First-principles data

Hg$_4$SiS$_6$ in Cc, No. 9
functional: r²SCAN+rVV10 with independent particles and HSE06's gap, at long wavelengths
IPA birefringence Δn(0) in the static limit: 0.055
long-wavelength refractive index (IPA): 2.72

IrGa3 in P42/mnm
functional: r2SCAN
theoretical band gap E$_g$: 0.19 eV

Sr5Cu6ThO12 in C2/m
functional: r2SCAN
mass per unit volume: 6.50 g/cm³
ΔE vs. competing phases: 49 meV per atom
atomization energy per atom: 5.11 eV atom⁻¹
total DOS at the Fermi energy: 0.15 per eV per atom

Rb$_2$Ti$_6$O$_{13}$ in C2/m, No. 12
functional: HSE06
low-frequency dielectric constant: 15.4

Tl2CdSnTe4 in I-42m
functional: HSE06
theoretical band gap E$_g$: 0.76 eV

CsH3 in P4/mmm
functional: HSE06
theoretical minimum direct band gap: 2.28 eV
mass per unit volume: 2.93 g/cm³
ΔE vs. competing phases: 138 meV per atom

NbFeP in Pnma
functional: PBEsol
mass per unit volume: 8.02 g/cm³
total DOS at the Fermi energy: 0.28 per eV per atom

BaMgCdAs2 in P3m1, temperature: 300, bands: hse06, carriers: electrons, doping: 19
functional: AMSET (r²SCAN's bands fitted to HSE06's, with spin-orbit coupling)
electron mobility at room temperature (AMSET): 482 cm²/Vs
electron drift mobility along the second-best axis at room temperature from AMSET: 536 cm²/Vs
fraction of electron scattering due to polar phonons in the pure crystal at room temperature: 99 %
Fröhlich scattering rate for electrons in the pristine material at room temperature: 30.2 per ps
μ$_n$ from AMSET at room temperature and 10¹⁹ electrons/cm³: 561 cm²/Vs
AMSET n-type conductivity at room temperature for n = 10¹⁹ cm⁻³: 899 S/cm

ZnUO$_4$ in R$\bar{3}$m, No. 166
functional: r²SCAN+D4
magnetic moment per atom: 0.00 μB/atom

Li$_2$Zr$_2$P$_3$ in R$\bar{3}$m, No. 166
functional: PBEsol with the coupling to phonons
electronic heat capacity coefficient γ$_{el}$: 5.54 mJ/(mol K²)

CsBaAs in F$\bar{4}$3m, No. 216
functional: r²SCAN+rVV10 with independent particles and HSE06's gap, where absorption reaches 1 per μm
remark: by direct transitions alone, 0.34 eV above the indirect gap
photon energy at which the absorption coefficient reaches 1 μm⁻¹: 1.67 eV

Hg$_2$WO$_4$ in P2/c, No. 13
functional: r²SCAN+rVV10
mean atomic volume: 18.7 Å³ per atom

TlBi$_2$F$_7$ in Cm, No. 8
functional: r2SCAN
mean atomic volume: 16.6 Å³ per atom

Cd$_3$Si$_8$C$_8$ in P3m1, No. 156, wavelength: 450, thickness: 10
functional: PBEsol, for the best-conducting or the mean polarisation
remark: above a zero of ε1 at 1.55 eV that is too damped to count
lowest plasmon energy ħω_p (highest-conductivity or averaged polarization): 2.67 eV

Au3InSb2 in P-62m
functional: r²SCAN+rVV10
theoretical band gap E$_g$: 0.00 eV

CaAu$_2$ in Imma, No. 74
functional: r²SCAN+rVV10
ω$_p$ (maximum over directions): 5.90 eV
plasma frequency anisotropy (ω$_p$,max − ω$_p$,min): 1.32 eV

Pd$_3$Hg in I4/mmm, No. 139
functional: r2SCAN
mass per unit volume: 13.39 g/cm³
ΔE vs. competing phases: -20 meV per atom
atomization energy per atom: 3.36 eV atom⁻¹
total DOS at the Fermi energy: 0.56 per eV per atom

KTl2 in Fd-3m, compare: structure
functional: LDA
DFT-LDA atomic volume: 31.05 Å³ per atom
E$_{form}$ calculated within the LDA: -0.119 eV atom⁻¹

LaMgCuP$_2$ in P3m1, No. 156
functional: r2SCAN
remark: without LO-TO splitting
maximum zone-center phonon frequency (no LO-TO splitting): 375 1/cm

Mg$_3$Ga$_4$Se$_6$S$_3$ in P$\bar{3}$m1, No. 164
functional: r²SCAN+rVV10
average electron effective mass: 0.18 m_e

LiIrZnAl in F$\bar{4}$3m, No. 216
functional: PBE
magnetic moment per atom: 0.00 μB/atom

LaRh$_2$Ge$_7$ in Cmcm, No. 63
functional: r2SCAN
formation energy: -0.38 eV atom⁻¹

Li$_3$Cu$_2$P$_2$ in P3m1, No. 156
functional: r2SCAN
mass per unit volume: 3.32 g/cm³
ΔE vs. competing phases: 37 meV per atom
atomization energy per atom: 3.29 eV atom⁻¹
total DOS at the Fermi energy: 0.15 per eV per atom

BaCaSiO4 in P3m1
functional: r²SCAN, of the electrons alone, at long wavelengths
optical refractive index: 1.793
linear birefringence: 0.051